{"formula": "Ca2LaIn9", "sg": "P4/mmm, #123", "case": "Sr_Ca, substitution level 1/4", "xc": "OFR2", "electronic DOS in a window of about ±0.4 eV centered on the Fermi energy [states/eV per atom]": 0.517}
{"formula": "TaCu3Zn2", "sg": "P4/mmm, #123", "case": "neutral Zn_Cu (14-fold site), 24-atom supercell", "xc": "HSE", "electronic DOS in a window of about ±0.4 eV centered on the Fermi energy [states/eV per atom]": 0.300}
{"formula": "NbRu2Al", "sg": "Fm-3m, #225", "case": "Ti_Al, substitution level 1/8", "xc": "GGA-PBEsol", "electronic DOS in a window of about ±0.4 eV centered on the Fermi energy [states/eV per atom]": 0.211}
{"formula": "Nb2CSe2", "sg": "P-3m1", "case": "neutral C interstitial, 35-atom cell", "xc": "r2SCAN+rVV10", "electronic DOS in a window of about ±0.4 eV centered on the Fermi energy [states/eV per atom]": 0.261}
{"formula": "Sb3AsTe3", "sg": "C2/m, #12", "xc": "r2SCAN+D3(BJ)", "electronic DOS in a window of about ±0.4 eV centered on the Fermi energy [states/eV per atom]": 0.156}
{"formula": "ordered Sn0.5Ge0.5InP2", "sg": "Fmm2, #42", "case": "neutral v_P (site 1 of 2), 32-atom supercell", "xc": "r2SCAN+D3(BJ)-ATM", "electronic DOS in a window of about ±0.4 eV centered on the Fermi energy [states/eV per atom]": 0.136}
{"formula": "LaAu2ZnGa", "sg": "I-4m2, #119", "case": "Ag_Au, substitution level 1/10", "xc": "GGA-PBEsol", "electronic DOS in a window of about ±0.4 eV centered on the Fermi energy [states/eV per atom]": 0.596}
{"formula": "Hf4N3", "sg": "R3m", "xc": "r²SCAN", "remark": "doubtful: the average over energy may be far from the value at the Fermi level itself, and can even change the other way", "electronic DOS in a window of about ±0.4 eV centered on the Fermi energy [states/eV per atom]": 0.412}
{"formula": "ordered Ta0.5Nb0.5Mo", "sg": "P4/mmm, #123", "case": "W_Mo, 12.5% W doping", "xc": "vdW-DF3-opt1", "electronic DOS in a window of about ±0.4 eV centered on the Fermi energy [states/eV per atom]": 0.736}
{"formula": "Nb3Mo3PtAl", "sg": "R3, #146", "case": "Pb_Al, substitution level 1/4", "xc": "r2SCAN+SOC", "electronic DOS in a window of about ±0.4 eV centered on the Fermi energy [states/eV per atom]": 0.971}
{"formula": "FeCo2", "sg": "R3m", "xc": "vdW-DF-cx", "electronic DOS in a window of about ±0.4 eV centered on the Fermi energy [states/eV per atom]": 1.151, "spin polarisation of the electronic states near the Fermi level [%]": -44.77, "maximum spin magnetic moment on a single atom [μ_B]": 2.679}
{"formula": "TaPtCu4", "sg": "F-43m, #216", "case": "Zn_Cu, substitution level 1/16", "xc": "HSE", "electronic DOS in a window of about ±0.4 eV centered on the Fermi energy [states/eV per atom]": 0.321}
{"formula": "Fe7InN2", "sg": "Fm-3m, #225", "xc": "GGA-PBEsol", "electronic DOS in a window of about ±0.4 eV centered on the Fermi energy [states/eV per atom]": 1.170, "spin polarisation of the electronic states near the Fermi level [%]": -23.15, "maximum spin magnetic moment on a single atom [μ_B]": 3.015}
{"formula": "CrMo5Ge2", "sg": "P-4m2, #115", "xc": "TPSS", "electronic DOS in a window of about ±0.4 eV centered on the Fermi energy [states/eV per atom]": 0.573}
{"formula": "Zr5Te4", "sg": "I4/m, #87", "case": "Ru_Zr (12-fold site), substitution level 1/15", "xc": "r²SCAN", "electronic DOS in a window of about ±0.4 eV centered on the Fermi energy [states/eV per atom]": 0.607}
{"formula": "Nb6MoSn", "sg": "Pm-3, #200", "case": "neutral Nb_Mo, 32-atom supercell", "xc": "HSE12s", "electronic DOS in a window of about ±0.4 eV centered on the Fermi energy [states/eV per atom]": 0.600}
{"formula": "CoNi3In12", "sg": "Amm2, #38", "xc": "r²SCAN", "remark": "doubtful: the average over energy may be far from the value at the Fermi level itself, and can even change the other way", "electronic DOS in a window of about ±0.4 eV centered on the Fermi energy [states/eV per atom]": 0.462}
{"formula": "MgRu2B2", "sg": "P4/mbm, #127", "case": "Pt_Ru, substitution level 1/12", "xc": "OFR2", "electronic DOS in a window of about ±0.4 eV centered on the Fermi energy [states/eV per atom]": 0.358}
{"formula": "Rh3IrGe4", "sg": "Pm", "xc": "GGA-PBEsol", "electronic DOS in a window of about ±0.4 eV centered on the Fermi energy [states/eV per atom]": 0.466}
{"formula": "La2Au3GaAl4", "sg": "P-4m2, #115", "case": "neutral v_La, 30-atom supercell", "xc": "r²SCAN", "electronic DOS in a window of about ±0.4 eV centered on the Fermi energy [states/eV per atom]": 0.435}
{"formula": "SnSb3", "sg": "Pmm2", "case": "As substituting for Sb (next to 2 Sb and 4 Sn), 1 in 24", "xc": "HSE", "remark": "doubtful: the cells may differ in a second way, such as a distortion that only some of them made, so their differences needn't come from the stated change", "electronic DOS in a window of about ±0.4 eV centered on the Fermi energy [states/eV per atom]": 0.391}
{"formula": "anti-CdI2-type Ti2O", "sg": "P-3m1", "xc": "TM", "electronic DOS in a window of about ±0.4 eV centered on the Fermi energy [states/eV per atom]": 0.393}
{"formula": "Sc9HfAl2", "sg": "P4/mmm, #123", "xc": "r²SCAN", "electronic DOS in a window of about ±0.4 eV centered on the Fermi energy [states/eV per atom]": 1.233}
{"formula": "MnCo2Ni", "sg": "P4/mmm, #123", "xc": "GGA-PBEsol", "electronic DOS in a window of about ±0.4 eV centered on the Fermi energy [states/eV per atom]": 1.504, "spin polarisation of the electronic states near the Fermi level [%]": 30.97, "maximum spin magnetic moment on a single atom [μ_B]": 2.115}